Relaxed structures from a DFT study of CH2NC adsorbed on Al/Ru-terminated RuAl(110)

They can include metastable forms and reference structures, such as a clean host or a free molecule. Learned potentials proposed many of the starting structures, and made any amorphous part.

A slab (Al32C2H2NRu32), relaxed in rev-vdW-DF2 with the first 32 atoms held:
69
Lattice="10.3674 0 0 -3.4558 9.7744 0 0 0 25" pbc="T T F"
Ru 0.864 1.222 6
Al 3.456 1.222 6
Ru 6.048 1.222 6
Al 8.639 1.222 6
Al 0 3.665 6
Ru 2.592 3.665 6
Al 5.184 3.665 6
Ru 7.776 3.665 6
Ru -0.864 6.109 6
Al 1.728 6.109 6
Ru 4.32 6.109 6
Al 6.912 6.109 6
Al -1.728 8.553 6
Ru 0.864 8.553 6
Al 3.456 8.553 6
Ru 6.048 8.553 6
Al 0 0 8.116
Ru 2.592 0 8.116
Al 5.184 0 8.116
Ru 7.776 0 8.116
Ru -0.864 2.444 8.116
Al 1.728 2.444 8.116
Ru 4.32 2.444 8.116
Al 6.912 2.444 8.116
Al -1.728 4.887 8.116
Ru 0.864 4.887 8.116
Al 3.456 4.887 8.116
Ru 6.048 4.887 8.116
Ru -2.592 7.331 8.116
Al 0 7.331 8.116
Ru 2.592 7.331 8.116
Al 5.184 7.331 8.116
Ru 0.861 1.232 10.229
Al 3.446 1.211 10.187
Ru 6.038 1.227 10.209
Al 8.63 1.205 10.209
Ru 7.777 3.648 10.191
Al 0.016 3.691 10.23
Ru 2.6 3.654 10.221
Al 5.185 3.67 10.226
Ru -0.889 6.123 10.21
Al 1.719 6.065 10.231
Ru 4.298 6.111 10.212
Al 6.889 6.097 10.224
Ru 6.075 8.54 10.218
Ru 0.896 8.564 10.178
Al 3.487 8.573 10.206
Al -1.723 8.572 10.253
Al 0.165 7.317 12.153
Ru 7.779 0.003 12.324
Al 10.334 0.048 12.307
Ru 4.255 2.375 12.287
Al 6.866 2.438 12.349
Al 1.675 2.475 12.35
Ru 9.466 2.466 12.284
Ru 6.024 4.868 12.314
Al 8.585 4.877 12.276
Ru 2.689 7.319 12.271
Al 5.241 7.335 12.332
Al 1.754 9.75 12.337
Al 3.435 4.84 12.35
Ru -2.588 7.352 12.411
Ru 0.803 4.951 12.463
Ru -0.843 9.735 12.461
C -1.151 8.246 13.653
N -1.113 7.044 14.108
C 0.041 6.152 14.273
H -0.255 5.26 14.843
H 0.834 6.694 14.811

A slab (Al32C2H2NRu32), relaxed in rev-vdW-DF2 with the first 32 atoms held:
69
Lattice="10.3674 0 0 -3.4558 9.7744 0 0 0 25" pbc="T T F"
Ru 0.864 1.222 6
Al 3.456 1.222 6
Ru 6.048 1.222 6
Al 8.639 1.222 6
Al 0 3.665 6
Ru 2.592 3.665 6
Al 5.184 3.665 6
Ru 7.776 3.665 6
Ru -0.864 6.109 6
Al 1.728 6.109 6
Ru 4.32 6.109 6
Al 6.912 6.109 6
Al -1.728 8.553 6
Ru 0.864 8.553 6
Al 3.456 8.553 6
Ru 6.048 8.553 6
Al 0 0 8.116
Ru 2.592 0 8.116
Al 5.184 0 8.116
Ru 7.776 0 8.116
Ru -0.864 2.444 8.116
Al 1.728 2.444 8.116
Ru 4.32 2.444 8.116
Al 6.912 2.444 8.116
Al -1.728 4.887 8.116
Ru 0.864 4.887 8.116
Al 3.456 4.887 8.116
Ru 6.048 4.887 8.116
Ru -2.592 7.331 8.116
Al 0 7.331 8.116
Ru 2.592 7.331 8.116
Al 5.184 7.331 8.116
Ru 0.866 1.222 10.207
Al 3.453 1.218 10.177
Ru 6.04 1.219 10.21
Al 8.646 1.219 10.207
Al 0 3.666 10.216
Ru 2.596 3.659 10.219
Al 5.183 3.668 10.244
Ru 7.766 3.67 10.219
Ru -0.87 6.109 10.21
Al 1.724 6.113 10.204
Ru 4.332 6.101 10.216
Al 6.909 6.1 10.237
Al -1.721 8.558 10.226
Ru 0.866 8.555 10.208
Al 3.46 8.551 10.214
Ru 6.056 8.554 10.204
Al 0.047 0.002 12.344
Ru 2.639 0.072 12.293
Ru -0.856 2.437 12.3
Al 6.955 2.394 12.278
Ru 0.835 4.926 12.299
Al 3.402 4.914 12.283
Al 8.632 4.88 12.334
Ru 2.563 7.337 12.296
Al 5.157 7.335 12.318
Ru 7.768 7.342 12.299
Al -0.034 7.378 12.345
Ru 4.362 9.762 12.299
Al 5.224 0.005 12.351
Al 1.712 2.482 12.354
Ru 4.336 2.465 12.432
Ru 6.055 4.948 12.551
C 5.105 3.4 13.852
N 5.86 4.139 14.589
C 5.799 5.524 14.678
H 4.813 5.959 14.878
H 6.633 5.981 15.215

A slab (Al32C2H2NRu32), relaxed in rev-vdW-DF2 with the first 32 atoms held:
69
Lattice="10.3674 0 0 -3.4558 9.7744 0 0 0 25" pbc="T T F"
Ru 0.864 1.222 6
Al 3.456 1.222 6
Ru 6.048 1.222 6
Al 8.639 1.222 6
Al 0 3.665 6
Ru 2.592 3.665 6
Al 5.184 3.665 6
Ru 7.776 3.665 6
Ru -0.864 6.109 6
Al 1.728 6.109 6
Ru 4.32 6.109 6
Al 6.912 6.109 6
Al -1.728 8.553 6
Ru 0.864 8.553 6
Al 3.456 8.553 6
Ru 6.048 8.553 6
Al 0 0 8.116
Ru 2.592 0 8.116
Al 5.184 0 8.116
Ru 7.776 0 8.116
Ru -0.864 2.444 8.116
Al 1.728 2.444 8.116
Ru 4.32 2.444 8.116
Al 6.912 2.444 8.116
Al -1.728 4.887 8.116
Ru 0.864 4.887 8.116
Al 3.456 4.887 8.116
Ru 6.048 4.887 8.116
Ru -2.592 7.331 8.116
Al 0 7.331 8.116
Ru 2.592 7.331 8.116
Al 5.184 7.331 8.116
Ru 0.858 1.224 10.208
Al 3.454 1.223 10.232
Ru 6.051 1.219 10.206
Al 8.638 1.221 10.221
Al 5.17 3.648 10.167
Al 0.004 3.662 10.209
Ru 2.588 3.67 10.208
Ru 7.771 3.673 10.221
Ru -0.872 6.111 10.221
Al 1.728 6.11 10.221
Ru 4.328 6.109 10.221
Al 6.912 6.109 10.237
Ru 6.051 8.545 10.221
Al -1.716 8.572 10.167
Ru 0.867 8.551 10.206
Al 3.45 8.556 10.208
Al 5.13 0.038 12.339
Al 10.325 0.015 12.347
Ru -0.835 2.45 12.31
Al 1.779 2.408 12.342
Al 6.951 2.424 12.342
Ru 4.369 2.514 12.302
Al -1.694 4.863 12.314
Ru 0.868 4.858 12.31
Al 3.428 4.922 12.347
Al 0.032 7.3 12.342
Ru 2.59 7.363 12.308
Al 5.153 7.352 12.324
Ru -0.914 9.704 12.302
Ru 4.289 9.766 12.308
Ru 6.041 4.875 12.394
Ru -2.583 7.341 12.395
C 6.91 6.109 13.668
N 6.835 6.162 14.978
H 8.413 5.043 15.743
C 7.528 5.671 15.934
H 7.236 5.878 16.966

A slab (Al32C2H2NRu32), relaxed in rev-vdW-DF2 with the first 32 atoms held:
69
Lattice="10.3674 0 0 -3.4558 9.7744 0 0 0 25" pbc="T T F"
Ru 0.864 1.222 6
Al 3.456 1.222 6
Ru 6.048 1.222 6
Al 8.639 1.222 6
Al 0 3.665 6
Ru 2.592 3.665 6
Al 5.184 3.665 6
Ru 7.776 3.665 6
Ru -0.864 6.109 6
Al 1.728 6.109 6
Ru 4.32 6.109 6
Al 6.912 6.109 6
Al -1.728 8.553 6
Ru 0.864 8.553 6
Al 3.456 8.553 6
Ru 6.048 8.553 6
Al 0 0 8.116
Ru 2.592 0 8.116
Al 5.184 0 8.116
Ru 7.776 0 8.116
Ru -0.864 2.444 8.116
Al 1.728 2.444 8.116
Ru 4.32 2.444 8.116
Al 6.912 2.444 8.116
Al -1.728 4.887 8.116
Ru 0.864 4.887 8.116
Al 3.456 4.887 8.116
Ru 6.048 4.887 8.116
Ru -2.592 7.331 8.116
Al 0 7.331 8.116
Ru 2.592 7.331 8.116
Al 5.184 7.331 8.116
Ru 0.865 1.221 10.23
Al 3.465 1.229 10.226
Ru 6.055 1.222 10.21
Al 8.641 1.244 10.218
Al -0.021 3.657 10.218
Ru 2.587 3.679 10.2
Al 5.17 3.658 10.205
Ru 7.757 3.678 10.219
Ru -0.862 6.102 10.21
Al 1.729 6.123 10.211
Ru 4.322 6.107 10.214
Al 6.914 6.124 10.205
Al -1.732 8.542 10.226
Al 3.443 8.547 10.211
Ru 0.85 8.562 10.229
Ru 6.033 8.553 10.2
Al 5.197 0.02 12.345
Al 6.929 2.441 12.332
Al 1.756 2.457 12.285
Ru 4.347 2.479 12.307
Al -1.72 4.871 12.332
Ru 0.872 4.885 12.281
Al 3.449 4.899 12.347
Ru 6.049 4.886 12.279
Al -0.015 7.311 12.345
Ru 2.584 7.336 12.315
Al 5.17 7.334 12.347
Ru 7.75 7.293 12.307
Al 6.907 9.744 12.288
Ru 4.325 9.768 12.282
Ru -0.843 2.43 12.431
Ru -0.849 9.763 12.41
C 1.7 0.618 13.973
C -0.246 2.015 14.518
N 0.903 1.165 14.71
H 9.253 1.557 15.015
H -0.05 2.987 14.997

A slab (Al32C2H2NRu32), relaxed in rev-vdW-DF2 with the first 32 atoms held:
69
Lattice="10.3674 0 0 -3.4558 9.7744 0 0 0 25" pbc="T T F"
Ru 0.864 1.222 6
Al 3.456 1.222 6
Ru 6.048 1.222 6
Al 8.639 1.222 6
Al 0 3.665 6
Ru 2.592 3.665 6
Al 5.184 3.665 6
Ru 7.776 3.665 6
Ru -0.864 6.109 6
Al 1.728 6.109 6
Ru 4.32 6.109 6
Al 6.912 6.109 6
Al -1.728 8.553 6
Ru 0.864 8.553 6
Al 3.456 8.553 6
Ru 6.048 8.553 6
Al 0 0 8.116
Ru 2.592 0 8.116
Al 5.184 0 8.116
Ru 7.776 0 8.116
Ru -0.864 2.444 8.116
Al 1.728 2.444 8.116
Ru 4.32 2.444 8.116
Al 6.912 2.444 8.116
Al -1.728 4.887 8.116
Ru 0.864 4.887 8.116
Al 3.456 4.887 8.116
Ru 6.048 4.887 8.116
Ru -2.592 7.331 8.116
Al 0 7.331 8.116
Ru 2.592 7.331 8.116
Al 5.184 7.331 8.116
Ru 0.878 1.214 10.211
Al 3.484 1.243 10.239
Ru 6.064 1.2 10.21
Al 8.647 1.229 10.234
Al -0.015 3.643 10.174
Al 5.184 3.613 10.216
Ru 2.577 3.672 10.23
Ru 7.76 3.676 10.208
Ru -0.843 6.117 10.207
Al 1.746 6.125 10.241
Ru 4.345 6.116 10.192
Al 6.933 6.129 10.206
Al -1.748 8.548 10.209
Al 3.444 8.533 10.211
Ru 0.844 8.553 10.222
Ru 6.038 8.56 10.209
Al 3.668 4.851 12.175
Al 5.144 0.009 12.338
Al 1.745 2.442 12.342
Al 6.933 2.38 12.338
Ru -0.832 2.507 12.302
Ru 6.146 4.846 12.27
Al -1.741 4.929 12.345
Ru 0.792 4.901 12.341
Al 5.197 7.303 12.33
Al -0.048 7.369 12.32
Ru 7.76 7.36 12.318
Ru 4.274 9.701 12.302
Ru -0.902 9.768 12.291
Al 10.316 0.04 12.357
Ru 4.294 2.446 12.427
Ru 2.547 7.273 12.454
C 2.264 5.526 13.529
C 3.195 3.362 14.236
N 3.159 4.81 14.163
H 2.249 2.951 14.642
H 4.03 3.031 14.873
